Simulation summary

Q: What does r2SCAN give for sulfur hopping between interstitial positions in monoclinic zirconia (space group #14) (path: the lowest for long-range travel within one plane, charge +2) (remark: a rival form or path lies close; not checked against measurements)?
A: The migration volume (positive if pressure raises the barrier) is 10.9 Å3, the ∂Em/∂ε_biax in the (001) plane, tensile strain positive is -55 meV/% and the dE_m/dε (uniaxial stress ∥ [100], tensile ε > 0) is 37 meV/%.

Q: What does HSE06 give for tungsten hopping between interstitial positions in tetragonal germanium dioxide (path: the lowest for long-range travel along one line, charge +3) (remark: a rival form or path lies close; not checked against measurements)?
A: The migration volume (positive if pressure raises the barrier) is -2.2 Å3.